Computed values

Crystal, Symmetry, Case, observed, Method, Remark, Result
rhombohedral VGe₂Sb, "R3m, rhombohedral", -, -, revTPSS, -, volume 19.2 Å³ per atom
tetragonal RuMoS₅, "I4mm, tetragonal", -, -, PBEsol, -, density of states within about 0.2 eV of the Fermi level 1.028 states/eV per atom
monoclinic ordered AlTe₀.₃₇₅Se₀.₃₇₅S₀.₂₅, "Pm, monoclinic", -, -, PBE+D3, -, volume 27.2 Å³ per atom
rocksalt titanium nitride, -, -, bulk modulus = 288 GPa (rock salt (B1)), LDA, -, bulk modulus 326 GPa
tetragonal Ba₂PbSn₃O₉, "P4/mmm, tetragonal", at 10 GPa, -, mBJ, -, mean electron mass 0.32 electron masses
monoclinic Bi₃SbTe₆, "Cm, monoclinic", under biaxial strain of +1% in the (100) plane, -, PBE+D3(BJ), -, longest distance from Bi to its first shell of neighbours 3.248 Å; strain normal to the (100) plane -1.089 %
trigonal CdMnTe₂, "P3̄m1, trigonal", -, -, PBEsol, not the ground state, energy of formation -0.06 eV per atom
NbMoS3Se, P3m1, -0.5% uniaxial strain along [1-100], -, PBE+D3(BJ), -, "density of states within about 0.2 eV of the Fermi level 0.451 states/eV per atom; energy relative to the unstrained cell 0.312 meV/atom; uniaxial stress, positive in tension -0.888 GPa"